Computed values

transition-state theory on r2SCAN+rVV10 run on non-crystalline SiO2 with 4.1 surface OH groups per square nanometer, reaction O-H* + Hf(NMe2)4 → O-Hf(NMe2)3* + HNMe2 (Hf(NMe2)4 = tetrakis(dimethylamido)hafnium) at a full inhibitor layer of trimethoxy(phenyl)silane (bound by SiPh(OMe)3 + H* → SiC8H11O2* + CH4O; 2.1 per nm²), less one molecule per cell,, surface cell area 1.45 nm², p = 10 Pa (remark: not checked against measurements; a higher saddle may lie on the way; an unconfirmed saddle; one patch of a glass that a learned potential made; the reference layer relaxed to a lower form; the slab has a lower form; with estimated vibrations) finished: lg(r_net / s⁻¹) per site, competing pathways excluded, T = 150 °C = 4.0, lg(r_net / s⁻¹) per site, competing pathways excluded, T = 250 °C = 2.9, lg(r_net / s⁻¹) per site, competing pathways excluded, T = 350 °C = 1.8